| formula | case | functional | remark | result |
|---|---|---|---|---|
| AlN(0001) with 3/4 ML of F (1 ML = one per top-layer Al atom) | surface Al atom (bonded to F and 3 N; 1.7 Å below the adsorbate-free surface's top heavy atom; one of 3 alike) beside reacted AlCl3 (split into AlCl2 (on Al and F) and Cl (on Al)), coverage 1.00 × 10¹⁴ cm⁻² | r2SCAN ΔSCF on r2SCAN+rVV10 geometries | its lab check passed, but had no case like this; the slab has an unscreened polarization field; the slab's own field lowers the top's lines by roughly 0.55 eV against the substrate's; its calibration, in a metal, may not carry over; other products may be lower | aluminum 2p3/2 ionisation energy referred to the adsorbate-free surface's vacuum level after calibration against a single measured line 79.68 eV |
| α-cristobalite SiO2(101) surface with 4.9 single silanol groups per nm² | Al atom (in CH4AlO; bonded to O and C, and to 2 O of the surface) of the adsorbed product of the step O-AlMe2* + H2O → O-AlMe(OH)* + CH4 (earlier: AlMe3 monomer binds at O-H and loses Me as CH4), coverage 0.61 × 10¹⁴ cm⁻² | HSE06 ΔSCF on r2SCAN+rVV10 geometries | its lab check passed, but had no case like this; its calibration, in a metal, may not carry over; the product may have lower forms | aluminum 2p3/2 ionisation energy referred to the adsorbate-free surface's vacuum level after calibration against a single measured line 79.63 eV |
| clean NiSi(010) slab (Miller indices referred to the Pnma cell with b shortest) | Al atom (bonded to 3 C, and to 2 Ni of the surface) of intact adsorbed AlEt3, coverage 0.89 × 10¹⁴ cm⁻² | RPBE ΔSCF on r2SCAN+rVV10 geometries | its lab check passed, but had no case like this; the thin slab distorts; the surface is metastable, as it has a lower form; its calibration, in a metal, may not carry over; at best metastable, as a reacted form is lower | Al 2p3/2 core-level binding energy relative to E_F (calibrated against one experimental peak) 72.33 eV |
| clean (0001)-oriented α-Al2O3 surface | surface Al atom (bonded to 3 O, and to F of the adsorbate; 0.3 Å above the adsorbate-free surface's top heavy atom) beside intact adsorbed MoF6, coverage 0.73 × 10¹⁴ cm⁻² | PBEsol ΔSCF on r2SCAN+rVV10 geometries | its lab check passed, but had no case like this; partly dissociated, with a bond stretched by over 18%; its calibration, in a metal, may not carry over; at best metastable, as a reacted form is lower; a bond of the surface opens | aluminum 2p3/2 ionisation energy referred to the adsorbate-free surface's vacuum level after calibration against a single measured line 78.53 eV |
| bare NiAl(110) surface | surface Al atom (bonded to 6 Ni and 4 Al, and to Br of the adsorbate; 0.1 Å above the adsorbate-free surface's top heavy atom; one of 2 alike) beside reacted SiBr4 (split into Br3Si (on Al and Ni) and Br (on Al and Ni)), coverage 1.08 × 10¹⁴ cm⁻² | r2SCAN ΔSCF on r2SCAN+rVV10 geometries | its lab check passed, but had no case like this; its calibration, in a metal, may not carry over; other products may be lower | Al 2p3/2 core-level binding energy relative to E_F (calibrated against one experimental peak) 72.76 eV |
| clean Mo(110) surface | Al atom (in C2H6Al; bonded to 2 C, and to 3 Mo of the surface) of reacted AlMe2Cl (split into C2H6Al (on Mo) and Cl (on Mo)), coverage 0.89 × 10¹⁴ cm⁻² | PBEsol ΔSCF on r2SCAN+rVV10 geometries | its lab check passed, but had no case like this; its calibration, in a metal, may not carry over; other products may be lower | Al 2p3/2 core-level binding energy relative to E_F (calibrated against one experimental peak) 72.25 eV |
| bare RuAl(110) surface | surface Al atom (bonded to 6 Ru and 3 Al, and to Co of the adsorbate; level with the adsorbate-free surface's top heavy atom) beside intact adsorbed CoCp(CO)2, coverage 1.00 × 10¹⁴ cm⁻² | PBEsol ΔSCF on r2SCAN+rVV10 geometries | its lab check passed, but had no case like this; its calibration, in a metal, may not carry over | Al 2p3/2 core-level binding energy relative to E_F (calibrated against one experimental peak) 71.89 eV |
| clean Ru(0001) surface | Al atom (in CH3AlCl; bonded to C and Cl, and to 3 Ru of the surface) of reacted AlMeCl2 (split into CH3AlCl (on Ru) and Cl (on Ru)), coverage 0.99 × 10¹⁴ cm⁻² | r2SCAN ΔSCF on r2SCAN+rVV10 geometries | its lab check passed, but had no case like this; its calibration, in a metal, may not carry over; other products may be lower | Al 2p3/2 core-level binding energy relative to E_F (calibrated against one experimental peak) 72.42 eV |
| bare Al(111) | surface Al atom (bonded to 6 Al, and to N of the adsorbate; 0.6 Å above the adsorbate-free surface's top heavy atom; one of 2 alike) beside intact adsorbed Hf(NMe2)4, coverage 0.91 per nm² | r2SCAN ΔSCF on r2SCAN+rVV10 geometries | its lab check passed, but had no case like this | Al 2p3/2 core-level binding energy relative to E_F (calibrated against one experimental peak) 72.95 eV; E_B(Al 2p3/2) − E_B(substrate Al 2p3/2) 0.30 eV; Al 2p3/2 core-level shift excluding final-state screening, relative to the same line of the substrate 0.25 eV; relaxation contribution to the Al 2p3/2 chemical shift with respect to the substrate peak 0.05 eV |
| clean Co(0001) surface | Al atom (in AlCl; bonded to Cl, and to 3 Co of the surface) of reacted AlCl3 (split into AlCl (on Co) and 2 × Cl (on Co)), coverage 1.19 × 10¹⁴ cm⁻² | PBEsol ΔSCF on r2SCAN+rVV10 geometries | its lab check passed, but had no case like this; its calibration, in a metal, may not carry over; other products may be lower | Al 2p3/2 core-level binding energy relative to E_F (calibrated against one experimental peak) 73.02 eV |
| bare MgO(100) | Al atom (bonded to 2 C and Cl, and to O of the surface) of intact adsorbed AlMe2Cl, coverage 0.71 per nm² | PBEsol ΔSCF on r2SCAN+rVV10 geometries | its lab check passed, but had no case like this; its calibration, in a metal, may not carry over | aluminum 2p3/2 ionisation energy referred to the adsorbate-free surface's vacuum level after calibration against a single measured line 77.50 eV |
| clean Rh(111) surface | Al atom (bonded to C and Cl, and to 3 Rh of the surface) of intact adsorbed AlMe2Cl, coverage 1.01 × 10¹⁴ cm⁻² | r2SCAN ΔSCF on r2SCAN+rVV10 geometries | its lab check passed, but had no case like this; partly dissociated, with a bond stretched by over 18%; its calibration, in a metal, may not carry over; at best metastable, as a reacted form is lower | Al 2p3/2 core-level binding energy relative to E_F (calibrated against one experimental peak) 72.83 eV |